P42/nmc tetragonal Hf$_{0.75}$Zr$_{0.25}$O$_{2}$, Sr on 6.25% of cation sites, compensating O vacancies on 3.12% of O sites, stress-free, one quasi-random Hf23Zr7Sr2O62 cell by DFT-r2SCAN (remark: not checked against measurements; the tetragonal cell is distorted, and is tetragonal only on average) => shortest edge length of the pseudo-cubic unit cell 5.121 Å, middle pseudocubic lattice parameter 5.125 Å, longest edge of the pseudocubic cell 5.171 Å
m-phase ZrO$_{2}$ (P21/c), Sn dopant at 6.25% of cation sites, non-charge-compensated O vacancies at 3.12% of O sites, stress-free, one quasi-random Zr30Sn2O62 cell by r2SCAN+rVV10 (remark: not checked against measurements) => shortest edge length of the pseudo-cubic unit cell 5.093 Å, middle pseudocubic lattice parameter 5.243 Å, longest edge of the pseudocubic cell 5.281 Å
lanthanum and niobium co-doped Hf$_{0.5}$Zr$_{0.5}$O$_{2}$, monoclinic P21/c polymorph, 12.5% and 12.5% of cation sites respectively, stress-free, one quasi-random Hf12Zr12La4Nb4O64 cell by DFT (LDA) (remark: not checked against measurements) => shortest edge length of the pseudo-cubic unit cell 5.115 Å, middle pseudocubic lattice parameter 5.232 Å, longest edge of the pseudocubic cell 5.239 Å
tetragonal P42/nmc phase of ZrO$_{2}$ with Al (3.12% of cation sites) and Ga (3.12% of cation sites), charge-balanced by vacancies on 1.56% of the O sublattice, stress-free, one quasi-random Zr30AlGaO63 cell by DFT-HSE06 (remark: not checked against measurements) => shortest edge length of the pseudo-cubic unit cell 5.063 Å, middle pseudocubic lattice parameter 5.063 Å, longest edge of the pseudocubic cell 5.199 Å
tetragonal P42/nmc ZrO$_{2}$ co-doped with Al on 3.12% of cation sites and F on 1.56% of anion sites, stress-free, one quasi-random Zr31AlO63F cell by DFT (LDA) (remark: not checked against measurements) => shortest edge length of the pseudo-cubic unit cell 5.029 Å, middle pseudocubic lattice parameter 5.029 Å, longest edge of the pseudocubic cell 5.103 Å
polar Pca2₁ phase of ZrO$_{2}$ with 3.12 cat.% Sr and compensating vacancies on 1.56% of O sites, clamped to the polar phase's (111) plane at 0% biaxial strain, in its own lowest orientation, one quasi-random Zr31SrO63 cell by DFT (LDA) (remark: not checked against measurements) => shortest edge length of the pseudo-cubic unit cell 5.022 Å, middle pseudocubic lattice parameter 5.053 Å, longest edge of the pseudocubic cell 5.222 Å
polar o-phase (Pca21) HfO$_{2}$ containing uncompensated O vacancies at a site concentration of 3.12%, clamped to the polar phase's (001) plane at 0% biaxial strain, in its own lowest orientation, Hf32O62 cell by r2SCAN+rVV10 (remark: not checked against measurements) => shortest edge length of the pseudo-cubic unit cell 5.015 Å, middle pseudocubic lattice parameter 5.025 Å, longest edge of the pseudocubic cell 5.230 Å
monoclinic (P21/c) HfO2 with Ga on 9.38% of the cation sites and P on 9.38% of the cation sites, stress-free, one quasi-random Hf26Ga3P3O64 cell by DFT-PBEsol (remark: not checked against measurements) => shortest edge length of the pseudo-cubic unit cell 5.075 Å, middle pseudocubic lattice parameter 5.169 Å, longest edge of the pseudocubic cell 5.332 Å
Ti-doped tetragonal ZrO$_{2}$ (P42/nmc) with 6.25% of the cation sites substituted, clamped to the polar phase's (001) plane at -2% biaxial strain, in its own lowest orientation, one quasi-random Zr30Ti2O64 cell by DFT-PBEsol (remark: not checked against measurements) => shortest edge length of the pseudo-cubic unit cell 4.929 Å, middle pseudocubic lattice parameter 5.144 Å, longest edge of the pseudocubic cell 5.225 Å
gallium and niobium co-doped Hf$_{0.5}$Zr$_{0.5}$O$_{2}$, monoclinic P21/c polymorph, 12.5% and 12.5% of cation sites respectively, stress-free, one quasi-random Hf12Zr12Ga4Nb4O64 cell by DFT (LDA) (remark: not checked against measurements) => shortest edge length of the pseudo-cubic unit cell 5.021 Å, middle pseudocubic lattice parameter 5.079 Å, longest edge of the pseudocubic cell 5.230 Å
Ge-doped polar orthorhombic ZrO$_{2}$ (Pca2₁) with Ge on 6.25% of cation sites, clamped to the polar phase's (001) plane at -1% biaxial strain, in its own lowest orientation, one quasi-random Zr30Ge2O64 cell by r2SCAN+rVV10 (remark: not checked against measurements) => shortest edge length of the pseudo-cubic unit cell 4.992 Å, middle pseudocubic lattice parameter 5.100 Å, longest edge of the pseudocubic cell 5.243 Å
Zr-doped tetragonal HfO$_{2}$ (P42/nmc) with 50% of the cation sites substituted, stress-free, one quasi-random Hf16Zr16O64 cell by DFT (LDA) => shortest edge length of the pseudo-cubic unit cell 5.017 Å, middle pseudocubic lattice parameter 5.017 Å, longest edge of the pseudocubic cell 5.107 Å